DFT results

According to DFT-r2SCAN, Ba2Cu3ZnF14 (space group C2/c, no. 15) has a mean electron mass of 19.00 electron masses.